Computed values

CuCrTe2 in No. 115 / PET-OMat-S (machine-learned potential) (remark: doubtful: it includes the strain energy of another functional's geometry) / formation energy from the elements -0.07 eV atom⁻¹
Sn2ZrPtS4Se4, nanosheet / r2SCAN / electron affinity (EA) 5.38 eV
Mg2SnSiN4 in No. 82, neutral Si vacancy defect, 40-atom supercell / PBEsol (remark: doubtful) / maximum spin magnetic moment on a single atom 0.537 Bohr magnetons
W2S3Se in No. 12, nanosheet, 2-layer slab / PBE+D3(BJ) / ionization energy 5.45 eV
BaSr3S6 in No. 44 / rSCAN / computed bandgap energy 1.50 eV
TiGeO4 in No. 30 / PET-MAD-S 1.6 (machine-learned potential) / mean atomic volume 9.7 A^3/atom
Mg2ZnAs2P4 in No. 111 / PBE (remark: doubtful: the cell and its end members may not have kept one structure) / energy relative to the composition-weighted average of Mg3As2P4 and Zn3As2P4 in their P-43m forms 1.924 meV atom⁻¹
Cs2PdI6 in No. 139, (100) face, d_slab = 8.9 Å / r2SCAN / computed direct gap Eg,dir 1.060 eV
K (potassium) in No. 229, (001) face, d_slab = 10.4 Å / r2SCAN / extent of the slab's atomic coordinates along the surface normal 8.142 Å
VSnTe4 in No. 10, neutral C interstitial, 24-atom supercell, referenced to the pure elements / rVV10 / ΔEf 2.81 eV
Pd3Pt5 in No. 139 / EAM (force field) / bulk modulus B0 278 GPa
RuCuAl4 in No. 97, neutral Al vacancy defect, 24-atom supercell, referenced to the pure elements / PET-OMat-S (machine-learned potential) / ΔEf 1.56 eV